Computed values

Formula & Symmetry & System & Theory & Remark & Result \\
\hline
NbSiC2 & P3m1 & (11-20) surface, 4.8 Å film & DFT-PBE & - & mean nearest-neighbor separation 1.899 angstrom; height difference between the highest and lowest nuclei in the film 3.451 angstrom; shortest nearest-neighbor distance 1.770 angstrom \\
GdN & Fm-3m & (110) surface, 10.4 Å film & DFT-PBEsol & - & mean nearest-neighbor separation 2.284 angstrom; height difference between the highest and lowest nuclei in the film 8.568 angstrom; shortest nearest-neighbor distance 2.248 angstrom \\
Sn$_{2}$STe(010) slab & Cm & 4.3 Å thick film & DFT-PBEsol & - & mean nearest-neighbor separation 2.699 angstrom; height difference between the highest and lowest nuclei in the film 2.080 angstrom; shortest nearest-neighbor distance 2.610 angstrom \\
GaInCu$_{2}$O$_{4}$(10$\bar{1}$0) slab & P$\bar{3}$m1 & 10.9 Å thick film & DFT-PBEsol & - & mean nearest-neighbor separation 1.887 angstrom; height difference between the highest and lowest nuclei in the film 10.44 angstrom; shortest nearest-neighbor distance 1.825 angstrom \\
MnCo$_{3}$(111) slab & Pm$\bar{3}$m & 5.9 Å thick film & DFT-PBEsol & doubtful & mean nearest-neighbor separation 2.372 angstrom; height difference between the highest and lowest nuclei in the film 3.878 angstrom; shortest nearest-neighbor distance 2.362 angstrom \\
VTaF(010) slab & Cm & 4.6 Å thick film & DFT (LDA) & - & mean nearest-neighbor separation 2.066 angstrom; height difference between the highest and lowest nuclei in the film 4.358 angstrom; shortest nearest-neighbor distance 2.001 angstrom \\
B1 ScN(001) slab & - & 6.7 Å thick film & DFT-PBEsol & - & mean nearest-neighbor separation 2.179 angstrom; height difference between the highest and lowest nuclei in the film 4.373 angstrom; shortest nearest-neighbor distance 2.172 angstrom \\
ZrHfSi$_{2}$(100) slab & Pmn2$_{1}$ & 7.5 Å thick film & DFT-PBEsol & - & mean nearest-neighbor separation 2.533 angstrom; height difference between the highest and lowest nuclei in the film 5.776 angstrom; shortest nearest-neighbor distance 2.396 angstrom \\
MgZn2S3 & Cc & (010) surface, 5.7 Å film & DFT (LDA) & - & mean nearest-neighbor separation 2.265 angstrom; height difference between the highest and lowest nuclei in the film 4.011 angstrom; shortest nearest-neighbor distance 2.218 angstrom \\
GaInSb$_{2}$(11$\bar{2}$0) slab & P3m1 & 6.7 Å thick film & DFT-PBEsol & - & mean nearest-neighbor separation 2.683 angstrom; height difference between the highest and lowest nuclei in the film 5.101 angstrom; shortest nearest-neighbor distance 2.619 angstrom \\
NiAs-type CuSn(10$\bar{1}$0) slab & - & 7.3 Å thick film & DFT-PBE & - & mean nearest-neighbor separation 2.582 angstrom; height difference between the highest and lowest nuclei in the film 5.496 angstrom; shortest nearest-neighbor distance 2.516 angstrom \\
TiAu2 & I4/mmm & (100) surface, 3.4 Å film & DFT-PBEsol & - & mean nearest-neighbor separation 2.588 angstrom; height difference between the highest and lowest nuclei in the film 1.847 angstrom; shortest nearest-neighbor distance 2.588 angstrom \\
CsCl-type AlFe(110) slab & - & 6.0 Å thick film & DFT-PBEsol & - & mean nearest-neighbor separation 2.450 angstrom; height difference between the highest and lowest nuclei in the film 4.272 angstrom; shortest nearest-neighbor distance 2.432 angstrom \\
AlAs(110) slab & - & 10.1 Å thick film & DFT-PBE & - & mean nearest-neighbor separation 2.464 angstrom; height difference between the highest and lowest nuclei in the film 8.551 angstrom; shortest nearest-neighbor distance 2.443 angstrom \\
Ta4InTe4Se4 & F-43m & (001) surface, 16.5 Å film & DFT-r2SCAN & - & mean nearest-neighbor separation 2.610 angstrom; height difference between the highest and lowest nuclei in the film 14.58 angstrom; shortest nearest-neighbor distance 2.461 angstrom \\
AgAu(11$\bar{2}$0) slab & R$\bar{3}$m & 7.3 Å thick film & DFT-PBE & - & mean nearest-neighbor separation 2.859 angstrom; height difference between the highest and lowest nuclei in the film 5.787 angstrom; shortest nearest-neighbor distance 2.833 angstrom \\
Bi$_{2}$Tl(11$\bar{2}$0) slab & P6/mmm & 11.5 Å thick film & DFT-PBE & - & mean nearest-neighbor separation 3.231 angstrom; height difference between the highest and lowest nuclei in the film 8.603 angstrom; shortest nearest-neighbor distance 3.115 angstrom \\
Ru$_{2}$NbTi(110) slab & P4/mmm & 4.3 Å thick film & DFT-PBEsol & - & mean nearest-neighbor separation 2.545 angstrom; height difference between the highest and lowest nuclei in the film 2.221 angstrom; shortest nearest-neighbor distance 2.538 angstrom \\
NiFeF$_{4}$(010) slab & Cmmm & 13.4 Å thick film & DFT-PBEsol & - & mean nearest-neighbor separation 2.009 angstrom; height difference between the highest and lowest nuclei in the film 12.82 angstrom; shortest nearest-neighbor distance 1.974 angstrom \\
WC-type NbN(11$\bar{2}$0) slab & - & 5.9 Å thick film & DFT-PBE & - & mean nearest-neighbor separation 2.119 angstrom; height difference between the highest and lowest nuclei in the film 4.231 angstrom; shortest nearest-neighbor distance 2.058 angstrom \\
TiCo & Pm-3m & (110) surface, 12.5 Å film & DFT-PBEsol & - & mean nearest-neighbor separation 2.487 angstrom; height difference between the highest and lowest nuclei in the film 10.57 angstrom; shortest nearest-neighbor distance 2.358 angstrom \\
Co & Fm-3m & (001) surface, 5.2 Å film & DFT-PBEsol & - & mean nearest-neighbor separation 2.427 angstrom; height difference between the highest and lowest nuclei in the film 3.398 angstrom; shortest nearest-neighbor distance 2.427 angstrom \\
PbGeCSi & P3m1 & (11-20) surface, 7.6 Å film & DFT-PBEsol & - & mean nearest-neighbor separation 2.070 angstrom; height difference between the highest and lowest nuclei in the film 6.891 angstrom; shortest nearest-neighbor distance 1.768 angstrom \\
ZnMg$_{2}$ & - & (001) film, approximately 14 Å thick, with Ag on the outermost Mg sites & DFT-PBEsol & - & mean nearest-neighbor separation 2.719 angstrom; thickness between the outermost atoms 11.58 angstrom; separation between a replacement atom and the closest atom in the rest of the thin film 2.617 angstrom \\
InP(110) slab & - & 6.2 Å thick film & DFT-PBEsol & - & mean nearest-neighbor separation 2.526 angstrom; height difference between the highest and lowest nuclei in the film 4.612 angstrom; shortest nearest-neighbor distance 2.509 angstrom \\
TiWZr$_{2}$Se$_{8}$ & C2/m & sheet, layer count 1 & rev-vdW-DF2 & - & mean nearest-neighbor separation 2.592 angstrom; thickness between the outermost atoms 3.296 angstrom; a 7.160 angstrom; cell length b 12.41 angstrom \\
rutile-type SiO$_{2}$(001) slab & - & 4.0 Å thick film & DFT-r2SCAN & - & mean nearest-neighbor separation 1.651 angstrom; height difference between the highest and lowest nuclei in the film 2.925 angstrom; shortest nearest-neighbor distance 1.622 angstrom \\
Ga5AlP6 & Cm & (010) surface, 17.3 Å film & DFT-PBEsol & - & mean nearest-neighbor separation 2.341 angstrom; height difference between the highest and lowest nuclei in the film 15.82 angstrom; shortest nearest-neighbor distance 2.316 angstrom \\
CdTe(110) slab & - & 11.6 Å thick film & DFT-PBEsol & - & mean nearest-neighbor separation 2.767 angstrom; height difference between the highest and lowest nuclei in the film 9.576 angstrom; shortest nearest-neighbor distance 2.746 angstrom \\
Ce2ZrO6 & P-3m1 & (10-10) surface, 13.0 Å film & DFT-PBEsol & - & mean nearest-neighbor separation 2.160 angstrom; height difference between the highest and lowest nuclei in the film 12.03 angstrom; shortest nearest-neighbor distance 1.991 angstrom \\
β-WB & Cmcm & (001) surface, 9.3 Å film & DFT-PBE & - & mean nearest-neighbor separation 2.066 angstrom; height difference between the highest and lowest nuclei in the film 7.732 angstrom; shortest nearest-neighbor distance 1.818 angstrom \\
ZnCd$_{2}$STe$_{2}$(010) slab & Cm & 4.4 Å thick film & DFT-PBE & - & mean nearest-neighbor separation 2.474 angstrom; height difference between the highest and lowest nuclei in the film 3.038 angstrom; shortest nearest-neighbor distance 2.294 angstrom \\